Simulation summary

PBEsol+D3 gives Cd2Hg2ZnSe2S3 in Cm (remark: doubtful: it includes the strain energy of another functional's geometry) an energy of mixing from Cd2Hg2ZnS5 and Cd2Hg2ZnSe5 in the Cm structure of -1.196 meV/atom.